Simulation summary

| compound | space group | method | result |
|---|---|---|---|
| Au4GaSn5 | Immm | DFT (r2SCAN) | real permittivity ε′ at 633 nm -20; imaginary part of the dielectric constant at a wavelength of 633 nm 20 |
| YPt2Zn | R-3m | DFT (r2SCAN) | ħω_p 5.31 eV; rms electron group velocity at E_F 7.80 ×10⁵ m/s; resistivity–mean free path product (ρλ) 14.4 ×10⁻¹⁶ Ω m²; smallest principal plasma frequency 3.92 eV; largest principal value of ω_p 5.89 eV; product of resistivity and electron mean free path along the most favourable axis 12.0 ×10⁻¹⁶ Ω m² |